Calculated properties

Formula & Symmetry & System & Functional & Calculated bandgap energy [eV] \\
\hline
Ag$_2$Cu$_7$Al$_3$ & Imm2 & - & HSE06 & 0.00 \\
ordered Zr$_{0.25}$Ti$_{0.75}$FeH & Fmm2 & - & HSE06 & 0.00 \\
Ca$_4$Ag$_2$AuBi & R$\bar{3}$m & - & HSE06 & 0.00 \\
lutetium oxyselenide & P$\bar{3}$m1 & (11$\bar{2}$0) facet, 3.7 Å film & HSE12 & 3.47 \\
GeSiCSn & Pmm2 & (100) facet, 5.4 Å film & r2SCAN+SOC & 0.00 \\
PbSn$_3$Se$_4$ & Pm & - & LDA & 0.37 \\
ScZr4Co5 & P4/mmm & (110) surface, 8.9 Å film & HSE06 & 0.00 \\
vanadium monoxide & P4/nmm & (001) facet, 4.5 Å film & PBEsol+DMFT & 0.27 \\
Pd$_3$Ag & P6$_3$/mmc & - & r2SCAN & 0.00 \\
Y$_3$Ge$_2$ & P4/mbm & (101) facet, 7.3 Å film & HSE06 & 0.00 \\
Co$_3$Ni & Pmmn & (100) facet, 11.9 Å film & HSE06 & 0.00 \\
TaTiV3W & R3m & - & HSE06 & 0.00 \\
Y$_3$IrNi$_2$Al$_3$ & P$\bar{6}$2m & (10$\bar{1}$0) facet, 18.1 Å film & BLYP & 0.00 \\
ZrInSn$_2$ & P4/mmm & - & r2SCAN & 0.00 \\
LiTlHgTe$_2$ & C2/m & (001) facet, 9.1 Å film & N12 & 1.29 \\
CaCuIn & P$\bar{6}$2m & (10$\bar{1}$0) facet, 12.7 Å film & r2SCAN & 0.00 \\